DFT results

Crystal, Theory, Remark, Electron Schottky barrier [eV], Hole Schottky barrier [eV]
TaPd3 on a diamond(001) substrate, r2SCAN with HSE06 band edges, this method failed its lab check, 4.01, 1.29
diiron boride (101)/potassium tetrachloroplatinate (111) contact, r2SCAN+rVV10 with HSE06 band edges, this method failed a lab check: a barrier's change between two metals on one substrate, 0.55, 2.52